DFT results

Q: What does MACE-MPA-0 (machine-learned potential) give for Ti6Mn3Tl2In (Cmmm)?
A: The volume is 16.5 Å³/atom.